Simulation summary

Crystal & Space group & Functional & Remark & E$_{form}$ [eV atom⁻¹] \\
\hline
ZnRhSi$_{2}$ & P4/nmm & mBEEF & doubtful: it includes the strain energy of another functional's geometry & -0.24 \\